[harmonic transition-state theory on rev-vdW-DF2] reaction SiH3Cl* → SiH3* + Cl* on Si-terminated CoSi2(111) precovered with 2.7 Me-amd per nm², 1.49 nm² cell, Me-amd: N,N'-dimethylacetamidinate (remark: this method missed its lab check on clean surfaces' barriers; the layer has a lower arrangement that the search missed; the saddle is mainly another motion than the bond's breaking): log10 of the forward rate constant in s⁻¹ (200 °C) = 3.3, log10 of the forward rate constant in s⁻¹ (300 °C) = 4.7, log10 of the forward rate constant in s⁻¹ (400 °C) = 5.8
[harmonic transition-state theory on rev-vdW-DF2] the reaction Rh(CH2CHCHCH)* → Rh* + CH2CHCHCH* on Rh(100) (remark: this method missed its lab check on barriers): log10 of the forward rate constant in s⁻¹ (200 °C) = 9.1, log10 of the forward rate constant in s⁻¹ (300 °C) = 9.7, log10 of the forward rate constant in s⁻¹ (400 °C) = 10.1, log10 of the backward rate constant in s⁻¹ (300 °C, per site at unit coverages) = 9.6
[harmonic transition-state theory on rev-vdW-DF2] the reaction RuCl2(CO)3* → RuCl(CO)3* + Cl* on Ru(0001) precovered with 3.9 CH3 per nm², 1.02 nm² cell (remark: this method missed its lab check on clean surfaces' barriers; it may split as it lands; may be too fast, as any rise to the separated fragments isn't counted): log10 of the forward rate constant in s⁻¹ (200 °C) = 11.4, log10 of the forward rate constant in s⁻¹ (300 °C) = 11.5, log10 of the forward rate constant in s⁻¹ (400 °C) = 11.6
[harmonic transition-state theory on optB88-vdW//rev-vdW-DF2] the reaction H2O2* → 2 OH* on Mo(110) precovered with 10.7 O per nm², 1.12 nm² cell (remark: the same calculation in rev-vdW-DF2 missed its lab check on clean surfaces' barriers; an adsorbed state may be short-lived; the layer has a lower arrangement that the search missed; no saddle, as the path falls straight to the products): log10 of the forward rate constant in s⁻¹ (200 °C) = 13.0, log10 of the forward rate constant in s⁻¹ (300 °C) = 13.1, log10 of the forward rate constant in s⁻¹ (400 °C) = 13.1
[harmonic transition-state theory on r²SCAN+rVV10//rev-vdW-DF2] elementary step Al(acac)(CH3CH(CH2)CH3)2* → Al(CH3CH(CH2)CH3)2* + acac* over RuAl(110) with mixed Al/Ru termination, acac: acetylacetonate (remark: the same calculation in rev-vdW-DF2 missed its lab check on barriers; the barrier may be too low, as DFT didn't follow the whole path; DFT didn't follow the whole path; the slab's lower magnetic state isn't used): log10 of the forward rate constant in s⁻¹ (200 °C) = 1.0, log10 of the forward rate constant in s⁻¹ (300 °C) = 3.3, log10 of the forward rate constant in s⁻¹ (400 °C) = 5.0, log10 of the backward rate constant in s⁻¹ (300 °C, per site at unit coverages) = 5.5, log10 of the reaction probability per collision from the gas (300 °C) = 0.0
[harmonic transition-state theory on r²SCAN+rVV10//rev-vdW-DF2] ALD surface step Ir(CH2CHCH2)3* + O* → Ir(CH2CHCH2)2(CH2CHCH)* + OH* on Ir(111) with 5.0 nm⁻² of preadsorbed O, 1.61 nm² surface supercell (remark: the same calculation in rev-vdW-DF2 missed its lab check on clean surfaces' barriers; the barrier may be too high, as the path starts above the reactants' lowest state; may be too fast, as any rise to the separated fragments isn't counted): log10 of the forward rate constant in s⁻¹ (200 °C, per site at unit coverages) = -0.2, log10 of the forward rate constant in s⁻¹ (300 °C, per site at unit coverages) = 2.1, log10 of the forward rate constant in s⁻¹ (400 °C, per site at unit coverages) = 3.7
[harmonic transition-state theory on rev-vdW-DF2] reaction CH* → C* + H* on Al/Cu-terminated η2-CuAl(001) (axes b < c < a) (remark: this method missed its lab check on barriers): log10 of the forward rate constant in s⁻¹ (200 °C) = -5.7, log10 of the forward rate constant in s⁻¹ (300 °C) = -2.4, log10 of the forward rate constant in s⁻¹ (400 °C) = 0.0, log10 of the backward rate constant in s⁻¹ (300 °C, per site at unit coverages) = 3.8
[harmonic transition-state theory on rev-vdW-DF2] reaction Cu(acac)2* → Cu(CH3C(O)CHC(CH2)O)(acac)* + H* on Al-terminated θ-CuAl2(001), acac: acetylacetonate (remark: this method missed its lab check on barriers; the surface itself rearranges; it probably has a faster way to split): log10 of the forward rate constant in s⁻¹ (200 °C) = 3.1, log10 of the forward rate constant in s⁻¹ (300 °C) = 4.9, log10 of the forward rate constant in s⁻¹ (400 °C) = 6.2
[harmonic transition-state theory on rev-vdW-DF2] reaction H2* + F* → HF* + H* on Si-terminated Mo5Si3(110) (remark: this method missed its lab check on barriers; DFT didn't follow the whole path): log10 of the forward rate constant in s⁻¹ (200 °C, per site at unit coverages) = 0.8, log10 of the forward rate constant in s⁻¹ (300 °C, per site at unit coverages) = 2.4, log10 of the forward rate constant in s⁻¹ (400 °C, per site at unit coverages) = 3.6, log10 of the backward rate constant in s⁻¹ (300 °C, per site at unit coverages) = 8.8
[harmonic transition-state theory on optB88-vdW//rev-vdW-DF2] elementary step CH3N(CH3)CH2CH2NCH2* + * → CH3N(CH3)CH2CH2NCH* + H* on Ni2Al3(10-11) with Al termination (remark: the same calculation in rev-vdW-DF2 missed its lab check on barriers): log10 of the forward rate constant in s⁻¹ (200 °C) = 6.8, log10 of the forward rate constant in s⁻¹ (300 °C) = 7.9, log10 of the forward rate constant in s⁻¹ (400 °C) = 8.7, log10 of the backward rate constant in s⁻¹ (300 °C, per site at unit coverages) = 4.5, log10 of the reaction probability per collision from the gas (300 °C) = 0.0
[harmonic transition-state theory on optB88-vdW//rev-vdW-DF2] SiH2Cl2* → SiH2Cl* + Cl* on Ni/Si-terminated NiSi(111) with 1.9 EtCp/nm² preadsorbed, 1.54 nm² surface supercell (remark: the same calculation in rev-vdW-DF2 missed its lab check on clean surfaces' barriers; an adsorbed state may be short-lived; only an estimate, as no saddle converged): log10 of the forward rate constant in s⁻¹ (200 °C) = 9.3, log10 of the forward rate constant in s⁻¹ (300 °C) = 9.6, log10 of the forward rate constant in s⁻¹ (400 °C) = 9.9
[harmonic transition-state theory on RPBE//rev-vdW-DF2] SiIOH* dissociation to OH* + SiI* on Si-terminated MoSi2(112) (tetragonal phase): log10 of the forward rate constant in s⁻¹ (200 °C) = 8.2, log10 of the forward rate constant in s⁻¹ (300 °C) = 9.0, log10 of the forward rate constant in s⁻¹ (400 °C) = 9.5
[harmonic transition-state theory on rev-vdW-DF2] decomposition of Al(CH3)3* to Al(CH3)2* + CH3* on I-covered Al/Sc-terminated Al3Sc(111) at 5.2 I/nm², 1.16 nm² surface supercell (remark: this method missed its lab check on clean surfaces' barriers; the layer rearranges into a higher form than its reference, and a lower one may exist): log10 of the forward rate constant in s⁻¹ (200 °C) = 5.5, log10 of the forward rate constant in s⁻¹ (300 °C) = 6.4, log10 of the forward rate constant in s⁻¹ (400 °C) = 7.1, log10 of the backward rate constant in s⁻¹ (300 °C, per site at unit coverages) = 6.2, log10 of the reaction probability per collision from the gas (300 °C, if the layer doesn't block it) = -6.4
[harmonic transition-state theory on rev-vdW-DF2] reaction cyclo[C(CH3)N(CH3)SiHN(CH3)]* → SiHN(C(CH3)(NCH3))(CH3)* on Co(0001) (remark: this method missed its lab check on barriers; DFT didn't follow the whole path): log10 of the forward rate constant in s⁻¹ (200 °C) = 10.5, log10 of the forward rate constant in s⁻¹ (300 °C) = 10.9, log10 of the forward rate constant in s⁻¹ (400 °C) = 11.2, log10 of the backward rate constant in s⁻¹ (300 °C) = 10.0
[harmonic transition-state theory on optB88-vdW//rev-vdW-DF2] decomposition of chemisorbed or physisorbed CH3CCH to surface-bound CH2CCH and H on Hf/N-terminated HfN(100) (remark: the same calculation in rev-vdW-DF2 missed its lab check on barriers): log10 of the forward rate constant in s⁻¹ (200 °C) = 1.7, log10 of the forward rate constant in s⁻¹ (300 °C) = 3.6, log10 of the forward rate constant in s⁻¹ (400 °C) = 4.9, log10 of the backward rate constant in s⁻¹ (300 °C, per site at unit coverages) = -0.5, log10 of the reaction probability per collision from the gas (300 °C) = 0.0
[harmonic transition-state theory on r²SCAN+rVV10//rev-vdW-DF2] reaction Al(CH3CH(CH2)CH3)2(MeCp)* → Al(CH3CH(CH2)CH3)2* + (MeCp)* on Al-terminated D023-ZrAl3(110) (remark: the same calculation in rev-vdW-DF2 missed its lab check on barriers): log10 of the forward rate constant in s⁻¹ (200 °C) = 10.8, log10 of the forward rate constant in s⁻¹ (300 °C) = 11.3, log10 of the forward rate constant in s⁻¹ (400 °C) = 11.7, log10 of the backward rate constant in s⁻¹ (300 °C, per site at unit coverages) = 3.6, log10 of the reaction probability per collision from the gas (300 °C) = 0.0
[harmonic transition-state theory on optB88-vdW//rev-vdW-DF2] reaction AlH(CH3)2* → AlH(CH3)* + CH3* on Al/Ni-terminated NiAl(110) precovered with 2.4 dmap per nm², 1.64 nm² cell, dmap: 1-dimethylamino-2-propoxide (remark: the same calculation in rev-vdW-DF2 missed its lab check on clean surfaces' barriers; the layer rearranges into a higher form than its reference, and a lower one may exist; an adsorbed state may be short-lived; the layer has a lower arrangement that the search missed): log10 of the forward rate constant in s⁻¹ (200 °C) = 4.5, log10 of the forward rate constant in s⁻¹ (300 °C) = 5.9, log10 of the forward rate constant in s⁻¹ (400 °C) = 6.9